{"formula": "In₃Ga₃N₅As", "sg": "Cm, No. 8", "case": "C dopant on a N site (site 4 of 5), 1 in 15", "xc": "r²SCAN+D4", "remark": "doubtful", "substitution energy [eV]": 1.2}
{"formula": "(010)-oriented ordered Cd₀.₇₅Hg₀.₂₅Se₀.₂₅Te₀.₇₅ surface", "sg": "Cm, No. 8", "case": "4.5 Å film", "xc": "PBEsol", "calculated smallest direct gap [eV]": 1.738}
{"formula": "CsO3Cl", "sg": "R3m", "case": "(11-20) surface, 12.7 Å film", "xc": "SevenNet-0 (machine-learned potential)", "surface energy [J/m2]": 0.1}
{"formula": "Fe₂CoPt₃", "case": "thin (010)-oriented layer, about 11 Å thick ({110} on the underlying tetragonal axes), with Ru for the outermost Fe", "xc": "HSE06", "remark": "doubtful", "work function [eV]": 5.0}
{"formula": "Y2Pt2In", "sg": "P4/mbm", "case": "(100) surface, 7.7 Å film", "xc": "HSE06", "work function [eV]": 3.3}
{"formula": "(101)-oriented MnAu₄Ag surface", "sg": "P4/mmm, No. 123", "case": "12.5 Å film", "xc": "BEEF-vdW", "remark": "not the ground state; doubtful", "spin polarisation near the Fermi level [%]": -18.40}
{"formula": "ScHfRuCo", "sg": "P4mm", "case": "(110) surface, 6.7 Å film", "xc": "r2SCAN", "density of states within about 0.2 eV of the Fermi level [states/eV per atom]": 0.785, "spin polarisation near the Fermi level [%]": -17.84, "largest spin moment on one atom [μB]": 1.446}
{"formula": "Cu₂Sb₂Se₅", "case": "neutral Sb vacancy in a sheet, 36-atom cell", "xc": "vdW-DF", "remark": "doubtful", "work function [eV]": 5.4}
{"formula": "tetragonal YC₂", "sg": "I4/mmm, No. 139", "case": "P dopant on a C site, 1 in 16", "xc": "PBEsol", "substitution energy [eV]": 0.4}
{"formula": "Au₁₂AgIn₃", "sg": "Amm2, No. 38", "case": "neutral In vacancy (site 2 of 2), 32-atom cell", "xc": "PBEsol", "density of states within about 0.4 eV of the Fermi level [states/eV per atom]": 0.313}
{"formula": "ordered Sn₀.₅Ge₀.₂₅Si₀.₂₅O₂", "sg": "Imm2, No. 44", "xc": "HISS", "calculated widest gap near the Fermi level [eV]": 5.296, "calculated gap between filled and empty levels [eV]": 5.296}
{"formula": "Ni7In3", "sg": "C2/m", "case": "(010) surface, 3.8 Å film", "xc": "r2SCAN", "remark": "doubtful: the average over energy may be far from the value at the Fermi level itself, and can even change the other way", "density of states within about 0.2 eV of the Fermi level [states/eV per atom]": 1.196}